Calculations on the reaction Si-H* + Si(nPr)(OMe)3 → Si-Si(nPr)(OMe)2* + MeOH (ligand exchange on a hydrogen-ended surface) on Si(100)-(2×1), with one H on each dimer atom (1.18 nm² cell) with ωB97M-V//r²SCAN+rVV10 (remark: not checked against measurements) yield an activation barrier (from the adsorbed state) of 1.97 eV, a transition-state energy (relative to the separated reactants) of 1.36 eV, a reverse barrier (from the adsorbed products) of 1.21 eV and an overall barrier (largest rise from any state to a later one, desorption included) of 1.97 eV. With optB88-vdW//r²SCAN+rVV10, we obtain for the reaction C2H3O2* + NH3 → AcOH + NH2* at a full inhibitor layer of acetic acid (bound by AcOH + OH* → C2H3O2* + H2O; 0.7 per nm²) on methyl-terminated amorphous SiO2 with residual OH (2.8 Si-CH3 and 1.4 OH per nm²), a model of SiOCH (1.45 nm² supercell) (remark: r2SCAN+rVV10 missed its lab check on layers' densities and losses; one patch of a glass that a learned potential made; the slab may have a lower form) an activation barrier (from the adsorbed state) of 0.65 eV, a transition-state energy (relative to the separated reactants) of 0.26 eV, a reaction energy (from the separated reactants to the adsorbed products) of -0.18 eV, a reaction energy (from the separated reactants to the separated products) of 0.44 eV and a desorption energy of the gaseous product of 0.63 eV.